{"compound": "MgWO₄ (magnesium tungsten oxide)", "space_group": "C2/c", "system": "absolute temperature 300 K", "method": "r²SCAN+rVV10", "median speed (heat carriers along the best direction) [km/s]": 2.4, "median lifetime (heat carriers along the best direction) [ps]": 8.5}
{"compound": "AuS (gold monosulfide)", "space_group": "C2/m", "system": "absolute temperature 600 K", "method": "r²SCAN+rVV10", "median speed (heat carriers along the worst direction) [km/s]": 0.74, "median lifetime (heat carriers along the worst direction) [ps]": 11}
{"compound": "Hf2Se3S", "space_group": "Pmn21", "system": "at 600 K", "method": "r²SCAN+rVV10", "median speed (heat carriers along the best direction) [km/s]": 2.4, "median lifetime (heat carriers along the best direction) [ps]": 10}
{"compound": "yttrium protactinium sulfide (YPaS₄)", "space_group": "C2/m", "system": "absolute temperature 600 K", "method": "r²SCAN+rVV10", "median speed (heat carriers along the best direction) [km/s]": 2.5, "median lifetime (heat carriers along the best direction) [ps]": 6.8}